Simulation summary

crystal  system  functional  shortest bond length Cu-Cu [Å]  longest bond length Cu-Cu [Å]  bond length Cu-O (to the adsorbate) [Å]
bare Cu(111)  surface Cu atom (bonded to 9 Cu, and to O of the adsorbate; 0.1 Å above the adsorbate-free surface's top heavy atom; one of 2 alike) beside intact adsorbed Si(nPr)(OMe)3, coverage 0.67 per nm²  r²SCAN+rVV10  2.53  2.56  2.24